First-principles data

- α-PbO<sub>2</sub>-type polymorph of TiO<sub>2</sub> with 1 substitutional Ca (Ti site) and 1 O vacancy per 16 TiO<sub>2</sub> units, lowest arrangement found, stress-free: LDA (remark: the same calculation in r2SCAN+rVV10 missed its lab check; the rutile cell can't hold a distortion that may lower it; the α-PbO2-type cell is partly reconstructed; these methods wrongly put other TiO2 phases below rutile; the α-PbO2-type cell's phonons weren't tested) energy relative to rutile -52.3 meV per formula unit
- reaction Co(CO)4* → Co(CO)3* + CO* on Si-terminated CoSi2(111) precovered with 3.6 CO per nm², 1.12 nm² cell: RPBE//rev-vdW-DF2 (remark: the barrier may be far too high, as the top wasn't joined to the reactant; no saddle, as the path falls straight to the products) barrier along the proposed path, relative to the adsorbed reactant 0.46 eV, energy of the highest point on the proposed path relative to the gas-phase reactant 0.24 eV
- aqueous cleavage of the P-O bond of [PH(O)2-OCH2CH3]⁻ by OH⁻, 3 further explicit waters, etchant at 1 mol/L, associative path: PBE0-D3(BJ)/SMD//B3LYP-D4 (remark: this method missed its lab check; continuum solvation is poor at so high a charge) Gibbs free energy of the reactant complex relative to the separated reactants at 25 °C 27.2 kJ/mol, G<sub>rel</sub> of the intermediate (adduct, 25 °C, separated reactants as reference) 121.4 kJ/mol, Gibbs energy ΔG of the post-reactive complex relative to the reactants at infinite separation (25 °C) -21.7 kJ/mol
- amorphous In-Ga-Zn oxide (In:Ga:Zn = 4:2:3), O atom (bonded to 1 In, 2 Ga and 1 Zn; 2.98 Å from the defect) at interstitial H (charge -1; as H on metal; nearest metals Zn at 1.6 Å, Zn at 2.0 Å, Ga at 2.5 Å, In at 3.2 Å and In at 3.2 Å): r²SCAN (remark: such values missed their lab check; a learned potential made the glass; usually not the lowest form at this charge) C_Q(¹⁷O) 3.02 MHz, asymmetry η<sub>Q</sub> of the quadrupole coupling tensor 0.66
- clean W(110), reaction [C6H13S]* + MoCl5 → Cl* + [C6H13S]MoCl4 at a full inhibitor layer of hexanethiol (bound by HexSH → C6H13S* + ½ H2; 6.1 per nm²), 1.48 nm² cell, gas at 10 Pa: transition-state theory on optB88-vdW//r²SCAN+rVV10 (remark: not checked against measurements; each molecule is taken to wait as the bound ion; from a constrained structure, not a true saddle; the adsorbed precursor is ionized, so this holds only at about one per cell; the top may be a constrained point on the way into the layer; with estimated vibrations) log10 of the rate constant from the adsorbed state in s⁻¹ at 400 °C -18.9
- N on O's site in amorphous Ga-Zn oxide (Ga:Zn = 1:2), charge 0, with N bonded to Zn at 1.89 Å, Zn at 1.90 Å, Zn at 1.91 Å, Zn at 2.30 Å: r²SCAN (remark: a learned potential made the glass) Bader charge on that N atom -1.19 e
- diamond cubic Si, Y on a lattice site, charge 0, spin 1/2, about C1 symmetry, nucleus: Si with 3 Si at 2.30 to 2.34 Å and 1 Y at 2.70 Å, 5.12 Å from the atom with the most spin: DD-PBE0 on HSE06 geometries (remark: sensitive to the k-mesh; the isotropic part lacks core polarization) isotropic hyperfine constant a(²⁹Si) -20.5 MHz, A<sub>dip</sub>(²⁹Si) (A∥ = A<sub>iso</sub> + 2A_dip) -12.3 MHz
- Si-Ge bond breaking by F⁻(aq) in SiGe modeled as a SiH<sub>2</sub>F-GeH<sub>3</sub> cluster, 3 further explicit waters, etchant at 1 mol/L, associative path: r²SCAN-D4/SMD//B3LYP-D4 (remark: this method missed its lab check; no saddle was found, so a constrained structure stands in for it; in ωB97M-V/SMD it lies below a neighboring minimum, so is no barrier from that side) ΔG‡(TS1) vs. separated reactants (Si–F formation, 25 °C) 28.9 kJ/mol
- SiO2 on Si3N4, N vacancy (charge -3; 5.8 Å into the amorphous Si3N4 from the interface; nearest its centre are Si at 1.7 Å, Si at 1.9 Å and N at 2.5 Å) in a stack: PBEsol on HSE06 geometries (remark: atoms' shifts narrowly missed their lab check; one small model of the interface; atoms move off their sites) defect-induced initial-state N 1s CLS of a single atom at 3.0 Å from the centre of the defect -1.94 eV, change in Si 2p binding energy on introducing the defect (initial-state model, single atom, lower in value of 2 kinds of site 3.0 Å from the defect centre) -1.66 eV, initial-state Si 2p core-level shift (CLS) in binding energy due to the defect for a single atom at 3.0 Å from its centre (higher in value of 2 inequivalent sites there) -1.41 eV, defect-induced initial-state N 1s CLS of a single atom at 3.1 Å from the centre of the defect -1.69 eV, defect-induced initial-state N 1s CLS of a single atom at 3.3 Å from the centre of the defect -1.47 eV, change in N 1s binding energy on introducing the defect (initial-state model, single atom, lower in value of 2 kinds of site 3.4 Å from the defect centre) -1.54 eV
- monoclinic InGaZnO<sub>4</sub> (P2/m, no. 10), N substituting for O, with its cations ordered, on the O site with 2 Ga + 2 Zn neighbours at a mean 2.03 Å, net spin 1 μB at charge 0 and 0 μB at charge -1: HSE mass-weighted atomic displacement between the relaxed 0 and -1 charge states 3.44 amu^½ Å, peak atomic displacement for the 0/-1 charge-state pair 0.22 Å
- wurtzite AlN (P6<sub>3</sub>mc, no. 186), Pb substituting for Al, charge +1, no free-carrier scattering, 1e20 defects/cm³: PBEsol (partly with r²SCAN force constants) + T-matrix and Boltzmann transport (remark: the same calculation in r2SCAN missed its lab check on dopants that give free carriers; the defect's scattering is probably a little low; from a small supercell, whose images affect the defect strongly) average phonon-defect scattering rate at 2 THz 25 ns⁻¹, average phonon-defect scattering rate at 3 THz 800 ns⁻¹, average phonon-defect scattering rate at 4 THz 120 ns⁻¹, average phonon-defect scattering rate at 6 THz 57 ns⁻¹, average phonon-defect scattering rate at 8 THz 89 ns⁻¹, average phonon-defect scattering rate at 12 THz 80 ns⁻¹
- non-crystalline In–Ga–Zn oxide with [In]:[Ga]:[Zn] = 1:3:2, O atom (neighbours Ga at 1.87 Å (which has 4 O), Ga at 1.92 Å (3 O), In at 2.09 Å (5 O); 2.3 Å from the defect) at an O vacancy (charge 0; the missing O was bonded to 1 In, 1 Ga and 1 Zn; nearest metals Ga at 1.4 Å, Zn at 1.6 Å, In at 2.4 Å, Ga at 3.1 Å and In at 3.4 Å), 1 eV broadening, energy scale calibrated to ZnO's measured peak: r²SCAN with a full core hole (remark: such values missed their lab check; a learned potential made the glass) leading-edge position of the O K-edge XAS at σ<sub>abs</sub> = 0.25 Mb 531.50 eV, O K-edge XAS intensity-weighted average energy (IWAE, 528–548 eV) 538.66 eV, energy position of peak 1 of 3 in the O K-edge X-ray absorption near-edge structure 534.5 eV, energy of the 2nd of 3 maxima in the oxygen K-edge X-ray absorption spectrum 539.1 eV, hν at O K-edge XAS peak 3 of 3 546.4 eV
- bare Ru(0001), surface Ru atom (bonded to H and 9 Ru; level with the adsorbate-free surface's top heavy atom; one of 2 alike) beside reacted PhSH (split into C6H5S (on Ru) and H (on Ru)), coverage 0.99 per nm²: r²SCAN ΔSCF on r²SCAN+rVV10 geometries (remark: its lab check passed, but had no case like this; other products may be lower) Ru 3d5/2 core-electron binding energy (CEBE) from E<sub>F</sub> on a scale anchored to one measured line 279.57 eV, Ru 3d5/2 relative binding energy (substrate line set to zero) -0.42 eV, initial-state part of BE(Ru 3d5/2) − BE(substrate Ru 3d5/2) -0.33 eV, Ru 3d5/2 final-state shift vs. the substrate line -0.09 eV
- amorphous hydrogenated silicon carbonitride (a-SiCN:H) containing 39 at.% hydrogen (Si<sub>36</sub>N<sub>22</sub>C<sub>28</sub>H<sub>54</sub> model), reaction Si-C + H2S → Si-SH + H-C of one molecule with one Si-C bond, at one 1.89 Å bond picked for a low transition state and for a low product, with the attacked Si bonded to 1 H, 1 N and 2 C, and the leaving C to 1 H and 3 Si at angles of 90°, 110° and 146° to the bond, in the product: r²SCAN+rVV10 (remark: the glass is a bond-switching model) attacked-Si Bader charge 2.80 e, Bader charge q(C) of the leaving atom -1.42 e, q<sub>Bader</sub>(S of the molecule) -0.66 e, Bader charge q(H) of the transferred atom 0.01 e
- dissociation of adsorbed BHOC(CF<sub>3</sub>)(CHC(CF<sub>3</sub>)(O)) into adsorbed BOC(CF<sub>3</sub>)(CHC(CF<sub>3</sub>)(O)) and an adsorbed H atom on the (111) surface of Rh: optB88-vdW//rev-vdW-DF2 (remark: not checked against measurements) ΔE<sub>rxn</sub> (species adsorbed separately) -0.07 eV
- o-HfO<sub>2</sub> (Pca2₁, polar), stress-free, uniform polarization reversal with the polar and spacer layers swapping roles: GGA-PBEsol (remark: the same calculation in r2SCAN+rVV10 missed its lab check; another path to the same state is lower; real films switch at far lower fields) intrinsic E<sub>c</sub> from the steepest slope of the path (forward) 16.7 MV/cm, intrinsic coercive field from the maximum slope of the switching path, backward 16.7 MV/cm